DFT results

## m-ZrO2, defect pair of a Cl dopant on an O site and an Al dopant on a Zr site (Cl_O–Al_Zr), charge -1, spin 1/2, on the O site with 3 Zr at a mean 2.09 Å, about C1 symmetry, nucleus: Zr with 7 O at 2.07 to 2.27 Å, 3.19 Å from the atom with the most spin
HSE results
remark: hardly checked against measurements for such a metal; much of the isotropic part may be the PAW potential's error; the isotropic part is numerically unsure by about 3 MHz; the orbital term is left out, and may be large; the isotropic part lacks core polarization
isotropic hyperfine parameter a for zirconium-91: 31.6 MHz

## HfZrO4 (Pc), Sc on Hf's site next to Y on Hf's site, polar orthorhombic phase, Hf and Zr in alternate (001) planes, charge -1, spin 1/2, about C1 symmetry, nucleus: Zr with 7 O at 2.04 to 2.24 Å, 2.14 Å from the atom with the most spin
HSE results
remark: this charge is never the stable one; the isotropic part is numerically unsure by about 3 MHz; the isotropic part lacks core polarization
isotropic hyperfine parameter a for zirconium-91: 7.45 MHz